Simulation summary

## Mo(110)-(2×1)-O (θ = 1/2, 3-fold hollow sites), N atom (in C12H30HfN3; bonded to 2 C and Hf; one of 3 alike) of reacted Hf(NEt2)4 (split into C12H30HfN3 (on O) and C4H10N (on Mo)), 0.55 nm⁻² coverage
r²SCAN on r²SCAN+rVV10 geometries results
remark: other products may be lower
initial-state Bader charge of N (no core hole): -1.28 e
final-state partial charge on N from Bader analysis, including the charge of the core hole: -1.20 e
adsorbate Bader electron gain in the core-hole state (overstates charge transfer): 0.44
range (max − min) of N 1s shifts over like atoms in the initial-state approximation: 0.12 eV